First-principles data

Q: What does DFT-HSE06 give for rhodium incorporated on the molybdenum sublattice (Rh_Mo) in gamma-molybdenum monocarbide (1 of 18 replaced)?
A: The substitution energy is 1.90 eV.

Task: estimate the mBEEF result for arsenic incorporated on the selenium sublattice (As_Se) in CdAg₂SiS₂Se₂ (C2) (1 of 8 replaced).
Answer: calculated widest DOS gap near the Fermi level EF 0.921 eV and calculated occupied-unoccupied gap 0.000 eV